Calculated properties

The (001) face of monoclinic As$_4$Ba$_3$Si$_2$ (No. 15) was studied in r2SCAN, where its surface energy equals 0.38 J/m².

Within r2SCAN, the (110) face of antiperovskite InNNd$_3$ is found to have a surface energy of 1.21 J/m².

Within r2SCAN, the (110) face of tetragonal Cd$_2$CuGaSe$_4$ (No. 121) is found to have a surface energy of 0.38 J/m².

Within r2SCAN, the (20-1) surface of KLiZnO2 (C2/m) is found to have a surface energy of 0.46 J/m².

The (001) surface of Ni3Sn4 (C2/m) (no spin) was studied in r2SCAN, where its surface energy equals 0.98 J/m².

Within r2SCAN, the (001) surface of AgCdAlTe3 (I-42d) is found to have a surface energy of 0.34 J/m².

The (001) face of monoclinic IrO$_6$Sr$_2$Y (No. 14) was studied in r2SCAN, where its surface energy equals 1.23 J/m².

Within r2SCAN+rVV10, the (13$\bar{3}$) face of β-Ga$_2$Se$_3$ is found to have a surface energy of 0.60 J/m².

Within r2SCAN, the (310) face of tetragonal HfSi$_2$Zr$_2$ (No. 127) is found to have a surface energy of 2.19 J/m².

Within r2SCAN, the (121) face of tetragonal Au$_4$Mn (No. 87) is found to have a surface energy of 1.02 J/m².

The (001) face of orthorhombic K$_2$Ni$_3$Se$_4$ (No. 70) (spin-unpolarized) was studied in r2SCAN+rVV10, where its surface energy equals 0.20 J/m².

The (11$\bar{2}$0) face of sudburyite (PdSb) (No. 194) was studied in PBEsol, where its surface energy equals 0.90 J/m².

Within r2SCAN, the (10$\bar{1}$0) face of trigonal O$_8$Si$_3$Sn (No. 154) (remark: may be polar) is found to have a surface energy of 1.51 J/m².

The (11$\bar{2}$2) face of hexagonal Be$_2$Mn (No. 194) was studied in r2SCAN, where its surface energy equals 2.68 J/m².

Within r2SCAN+rVV10, the (100) face of orthorhombic Ni$_4$Y$_3$Zn$_2$ (No. 38) (spin-unpolarized) (remark: perhaps lowered by a distortion) is found to have a surface energy of 1.63 J/m².

The (103) face of orthorhombic S$_3$SbSc (No. 62) was studied in r2SCAN+rVV10, where its surface energy equals 0.37 J/m².

The (10$\bar{1}$1) face of trigonal BaMg$_5$Sb$_4$ (No. 164) was studied in r2SCAN+rVV10, where its surface energy equals 0.58 J/m².

The (001) face of monoclinic Ag$_3$MgSn (No. 11) was studied in r2SCAN, where its surface energy equals 0.78 J/m².

The (0001) face of hexagonal NbRh$_6$Zr (No. 194) was studied in r2SCAN, where its surface energy equals 2.31 J/m².

Within r2SCAN, the (11$\bar{2}$3) face of rhombohedral AlCd$_3$InO$_6$ (No. 160) (remark: may be polar) is found to have a surface energy of 0.96 J/m².

Within r2SCAN+rVV10, the (100) face of monoclinic STeTl (No. 4) is found to have a surface energy of 0.22 J/m².

Within r2SCAN, the (10$\bar{1}$1) face of trigonal Nb$_2$CH (No. 156) is found to have a surface energy of 1.82 J/m².

Within r2SCAN, the (0001) face of rhombohedral HfMgO$_3$ (No. 161) (remark: may be polar) is found to have a surface energy of 1.93 J/m².

The (11$\bar{3}$) face of monoclinic LaMgO$_6$SbSr (No. 7) was studied in r2SCAN, where its surface energy equals 1.41 J/m².